Calculated properties

Crystal  Space group  System  Functional  V/N [Å³ per atom]
MgZnSSe  R3m  -1.6% equibiaxial strain in (10-10)  DFT (LDA)  22